Simulation summary

| formula | system | method | remark | dE_f/dε_∥ ((001) biaxial strain, tension positive, charge state +2, EF = E_VBM) [meV/%] | strain coefficient of the formation energy for uniaxial stress along [100], tension positive, charge state q = +2, EF = VBM [meV/%] |
|---|---|---|---|---|---|
| m-hafnium oxide | O–H defect pair (O_i–H_i), global-minimum configuration found for each charge state | hybrid DFT (HSE06) | the pair may not be bound; the supercell may bias an open shell's anisotropy; not checked against measurements | -79 | -3 |